{"formula": "BaMnSc₂S₅", "sg": "P2₁/m", "xc": "r²SCAN", "volume [Å³ per atom]": 23.2}
{"formula": "ZnGe(NH₃)₂S₃", "sg": "R3", "xc": "HSE06", "volume [Å³ per atom]": 23.2}
{"formula": "BeMoO₄", "sg": "I-4", "xc": "r²SCAN", "volume [Å³ per atom]": 19.1}
{"formula": "LuAuTe2", "sg": "R-3m", "xc": "r²SCAN", "volume [Å³ per atom]": 35.5}
{"formula": "Ca₃WInAs₅", "sg": "P6₃/m", "xc": "r²SCAN", "volume [Å³ per atom]": 25.5}
{"formula": "AuTaWTe₅", "sg": "P2₁/m", "xc": "r2SCAN+rVV10", "volume [Å³ per atom]": 28.3}
{"formula": "Co2FeSbO6", "sg": "R3", "xc": "r2SCAN+U", "volume [Å³ per atom]": 10.8}
{"formula": "ZrB₆", "sg": "R-3m", "case": "non-spin-polarized", "xc": "r²SCAN", "volume [Å³ per atom]": 8.5}